intermetallic CaMgSn (space group P4/nmm) / HSE06 / calculated gap between the highest occupied and lowest unoccupied levels: 0.154 eV
Cd₃SSeTe (space group P6₃mc), O_S defect, 1 out of 6 / PBEsol / calculated gap between the highest occupied and lowest unoccupied levels: 0.000 eV
Pb<sub>4</sub>SnSe<sub>2</sub>Te<sub>3</sub> (space group Cm), neutral Pb vacancy (site 1 of 4), 30-atom supercell / SCAN0 / calculated gap between the highest occupied and lowest unoccupied levels: 1.151 eV
CaY2Se4 (space group Imma), Bi substituting for Se (4-fold site), 1 in 32 / optPBE-vdW / calculated gap between the highest occupied and lowest unoccupied levels: 0.221 eV